Within r2SCAN+U, ZnFeCrO₄ spinel [Imma, #74] is found to have an effective DOS N_v (T = 300 K) of 3.7e+19 cm⁻³, an energy offset ΔE to the next same-spin valence band of 0.12 eV and a magnitude of the VBM offset between spin channels of 0.51 eV.
Y₄Pd₁₂Si [Im3̄m, #229] was studied in r2SCAN meta-GGA, where its plasma frequency equals 2.39 eV, its RMS Fermi velocity equals 4.62 ×10⁵ m/s and its ρ·λ equals 43.6 ×10⁻¹⁶ Ω m².
Sr₄ZnN [C2/m, #12] was studied in r2SCAN+rVV10, where its distance between the nearest strontium and nitrogen atoms equals 2.46 Å and its NN Zn–Zn separation equals 2.99 Å.
ScFeC2 [P4/nmm] was studied in r2SCAN meta-GGA, where its unscreened plasma energy of the conduction electrons equals 2.97 eV, its minimum principal-axis bare plasma energy ħω_p,min equals 1.64 eV, its absorptance averaged over the solar spectrum in the opaque limit equals 48 %, its light transmittance τ_v of a 10 nm layer equals 26 % and its average interband dielectric loss factor ε″ over the 800–2500 nm band equals 27.
Within r2SCAN+rVV10, CsLi2YI6 [P1] is found to have an EFG tensor eigenvalue V_zz for Cs of 3.02 ×10²¹ V/m², an EFG asymmetry parameter η at the Cs site of 0.30, a modulus of the cesium nuclear quadrupole coupling e²Qq/h of 0.250 MHz, a highest zero-field quadrupole resonance frequency of the Cs nuclei of 0.053 MHz, an EFG tensor eigenvalue V_zz for Y of -1.72 ×10²¹ V/m² and an EFG asymmetry parameter η at the Y site of 0.95.
YAgCdCl₆ [P3̄1c, #163] was studied in r2SCAN+rVV10, where its mean net atomic charge of Ag from Bader analysis equals 0.67 e, its mean net atomic charge of Y from Bader analysis equals 2.18 e, its mean net atomic charge of Cd from Bader analysis equals 1.22 e and its mean net atomic charge of Cl from Bader analysis equals -0.68 e.
Within r2SCAN+rVV10, La₁₂Co₅Pd [C2/m, #12] is found to have an E_form of 0.0 eV/atom.
Within r2SCAN meta-GGA, VCrRuGe [F4̄3m, #216] is found to have a Curie temperature of 1080 K, a magnetic transition temperature from mean-field theory (MFT) of 1550 K, a Curie–Weiss θ of -1530 K and a spin wave (SW) bandwidth W_SW of 1090 meV.
Within r2SCAN meta-GGA, Hf₃SiO₈ [I4̄2m, #121] is found to have a mean net atomic charge of Hf from Bader analysis of 2.75 e, a mean net atomic charge of Si from Bader analysis of 3.31 e and a mean net atomic charge of O from Bader analysis of -1.45 e.
K₂S₂O₅ [P2₁/m, #11] was studied in r2SCAN meta-GGA, where its mean net atomic charge of K from Bader analysis equals 0.90 e, its mean net atomic charge of S from Bader analysis equals 2.59 e and its mean net atomic charge of O from Bader analysis equals -1.39 e.
Within r2SCAN meta-GGA, SmMg₂H₇ [P4₁2₁2, #92] is found to have a 5d-projected electron count per Sm site in the occupied bands of 2.2, a barycentre of the filled part of the Sm 5d band referenced to the valence band edge E_v of -2.62 eV, a 1s-projected electron count per H site in the occupied bands of 1.4 and a barycentre of the filled part of the H 1s band referenced to the valence band edge E_v of -2.84 eV.
Within r2SCAN meta-GGA, Ti₂MnFe₃ [R3̄m, #166] is found to have an imaginary part of the interband dielectric function at 3 eV of 15 and an imaginary part of the interband dielectric function at 5 eV of 8.3.
Fr₂ZnGe [Cmcm, #63] was studied in r2SCAN meta-GGA, where its hull distance equals 0.0 meV atom⁻¹, its calculated density equals 5.94 g/cm³ and its E_form (SOC) equals -0.141 eV/atom.
V₂RuPt₈ [C2/m, #12] was studied in r2SCAN meta-GGA, where its magnetic moment equals 0.0 Bohr magnetons per atom.
Within r2SCAN meta-GGA, ScMgPdZn [F4̄3m, #216] is found to have an electronic DOS at the Fermi energy of 0.52 per eV per atom.
Within r2SCAN+rVV10, C₁₀H₁₀CdCl₄N₂ [C2/c, #15] is found to have a modulus of rigidity (G) of 8.6 GPa, a Young's modulus (Y) of 23.4 GPa, a Poisson's ratio of 0.35, a calculated density of 2.21 g/cm³, an incompressibility K of 23.6 GPa and an elastic anisotropy index Aᵁ of 4.8.
Within r2SCAN meta-GGA, YPdCuZn [R3m] is found to have a spectral width of the hyperbolic regime of 0.00 eV and an average interband dielectric loss factor ε″ over the 800–2500 nm band of 26.
Mg6RhGa12 [R-3] was studied in r2SCAN meta-GGA, where its theoretical band-gap energy equals 0.0 eV.
Y₂Rh₃Sn₅ [Cmc2₁, #36] was studied in r2SCAN meta-GGA, where its compression modulus equals 110 GPa.
C₂H₄O [P2₁/c, #14] was studied in r2SCAN+rVV10, where its E_form equals -0.2 eV/atom.
Sc₂TiZnO [P4/mmm, #123] was studied in r2SCAN meta-GGA, where its plasma frequency equals 1.94 eV, its RMS Fermi velocity equals 2.04 ×10⁵ m/s, its ρ·λ equals 29.7 ×10⁻¹⁶ Ω m², its minimum plasma frequency equals 1.89 eV, its highest plasma frequency ω_p in any direction equals 2.03 eV and its best-axis ρλ equals 28.6 ×10⁻¹⁶ Ω m².
Within r2SCAN+rVV10, P₂Te₄O₁₃ [P2₁/c, #14] is found to have a hole DOS mass m_dh of 2.4 m_0, an effective DOS N_v (T = 300 K) of 9.6e+19 cm⁻³ and a splitting of the top two valence bands of 0.00 eV.
Within r2SCAN+rVV10, Fr₂PuBr₆ [Fm3̄m, #225] is found to have a magnetic moment of 0.0 Bohr magnetons per atom.
Within r2SCAN meta-GGA, Yb₃GaC [Pm3̄m, #221] is found to have a distance between the nearest ytterbium and carbon atoms of 2.41 Å and a distance between the nearest ytterbium and gallium atoms of 3.40 Å.
Within r2SCAN meta-GGA, MgSc₂F₈ [C2/m, #12] is found to have a cell volume per atom of 12 Å^3/atom.
HfTe₂ [P6₃mc, #186] was studied in r2SCAN+rVV10, where its cell volume per atom equals 31 Å^3/atom.
BaCaPtSi3 [Fmmm] was studied in r2SCAN meta-GGA, where its E_form equals -0.7 eV/atom.
Sr2ZnNbO6 [C2/m] was studied in r2SCAN meta-GGA, where its EFG tensor eigenvalue V_zz for Sr equals -2.11 ×10²¹ V/m², its EFG asymmetry parameter η at the Sr site equals 0.50, its modulus of the strontium nuclear quadrupole coupling e²Qq/h equals 15.6 MHz, its highest zero-field quadrupole resonance frequency of the Sr nuclei equals 2.54 MHz, its EFG tensor eigenvalue V_zz for Zn equals -0.26 ×10²¹ V/m² and its EFG asymmetry parameter η at the Zn site equals 0.15.
Within r2SCAN meta-GGA, Hf₃Pd₃Sb₄ [I4̄3d, #220] is found to have an E_form of -0.6 eV/atom.
Within r2SCAN meta-GGA, Ca₂PaNpO₈ [P2/m, #10] is found to have an E_form of -3.3 eV/atom.
SrMgZnAl₂ [Imm2, #44] was studied in r2SCAN meta-GGA, where its avg. Bader vol. (Sr) equals 20.2 Å3, its avg. Bader vol. (Mg) equals 8.0 Å3, its avg. Bader vol. (Zn) equals 30.9 Å3 and its avg. Bader vol. (Al) equals 27.3 Å3.
Within r2SCAN meta-GGA, Sr3AlSi3 [C2/m] is found to have a 3p-projected electron count per Al site in the occupied bands of 2.3, an occupied Al 3p band centre relative to E_F of -3.83 eV, a 3p-projected electron count per Si site in the occupied bands of 3.6 and an occupied Si 3p band centre relative to E_F of -2.43 eV.